Compound  Case  Functional  Remark  Energy of substitution [eV]
α-Cr<sub>2</sub>Ti  point defect Mn<sub>Ti</sub>, 1 of 8 replaced  LDA  doubtful  1.32